Calculated properties

formula  symmetry  functional  lowest q = 0 optical phonon frequency ν_opt (minus sign if imaginary) [cm^-1]
Ag2PtMg6  P-3m1  SevenNet-l3i5 (machine-learned potential)  -25.93
LiNbO3-type TiMgO3  -  PBEsol  239.8
Li2PdI6  P-31m  rVV10  34.90
Al2Zn2Pd3  R-3m  MACE-MPA-0 (machine-learned potential)  67.26
MoTaSi  Ima2  PBEsol  123.0
Ni2B  Fm-3m  PBEsol  323.0
AlIrF6  R-3  PET-MAD-S 1.6 (machine-learned potential)  165.2
Cr4W  I4/m  PBEsol  182.2
PdRhScMg  F-43m  PBEsol  140.2
In2TeS4  I4/m  PET-OMat-S (machine-learned potential)  60.94
AlYO3  Pmc2_1  PBEsol  118.1
Au2VNb2  I4/mmm  PET-OMAD-S (machine-learned potential)  89.77